Task: estimate the r²SCAN result for V₂CrSi (space group Ama2).
Answer: compression modulus 228 GPa

Task: estimate the r²SCAN result for LaInAl (space group Immm).
Answer: unscreened intraband plasma energy 3.52 eV, minimum Drude plasma frequency over polarization directions 2.87 eV, lowest bulk plasmon energy 12.06 eV, solar energy absorption of an opaque layer 50 %, visible light transmittance of a 10 nm film 30 % and energy width ΔE of the hyperbolic window 0.00 eV